When the (1 1 1) surface of CaF2-type PtAl2 (film 3.4 angstroms in thickness) is calculated with PBEsol+SOC (remark: doubtful: it includes the strain energy of another functional's geometry), the specific surface energy is 1.3 J m⁻². When the (1 0 0) surface of TiTaGeSi3 (C2) (film 6.4 angstroms in thickness) is calculated with DFT-PBE, the specific surface energy is 1.9 J m⁻². When the (11-20) surface of W2GeSi (P-6m2) (6.3 Å film) is calculated with DFT (r2SCAN), the specific surface energy is 1.7 J m⁻². When the (11-20) surface of Al4P2AsSb (R3m) (8.0 Å film) is calculated with PBE+D3(BJ) (remark: doubtful: it includes the strain energy of another functional's geometry), the specific surface energy is 0.9 J m⁻². We ran SevenNet-0 (machine-learned potential) on the (001) surface of CaBi2 (Cmcm) (11.3 Å film) and found that its specific surface energy is 0.3 J m⁻². We ran PET-OMat-S (machine-learned potential) on the (1 0 0) surface of GeC3 (Imm2) (film 7.1 angstroms in thickness) and found that its specific surface energy is 0.6 J m⁻². We ran DFT (r2SCAN) on the (1 1 0) surface of Cs2PdPt2Se4 (Fmmm) (film 8.6 angstroms in thickness) and found that its specific surface energy is 0.8 J m⁻². We ran DFT-PBEsol on the (11-20) surface of HgZnSeTe (P3m1) (film 8.6 angstroms in thickness) and found that its specific surface energy is 0.2 J m⁻². We ran MACE-MPA-0 (machine-learned potential) on the (1 0 0) surface of Ga2InAsSb2 (I-4m2) (film 8.3 angstroms in thickness) and found that its specific surface energy is 0.2 J m⁻². We ran DFT-PBEsol on the (1 1 0) surface of tiemannite (HgSe) (film 20.0 angstroms in thickness) (remark: doubtful: it includes the strain energy of another functional's geometry) and found that its specific surface energy is 0.2 J m⁻². When the (010) surface of LiC (Immm) (21.7 Å film) is calculated with PBEsol+D3 (remark: doubtful: it includes the strain energy of another functional's geometry), the specific surface energy is 1.2 J m⁻². When the (0 1 0) surface of WMo (Pmm2) (film 6.7 angstroms in thickness) is calculated with PET-OMAD-S (machine-learned potential), the specific surface energy is 3.3 J m⁻².